K3PuSb2Se6 (space group C2/m, #12)
functional: r2SCAN+rVV10 shifted to the HSE06 gap
index of refraction at 589 nm for light polarized perpendicular to the ab-plane: 2.69
refractive index n along [100] at λ = 589 nm: 3.11
nb(589 nm): 3.12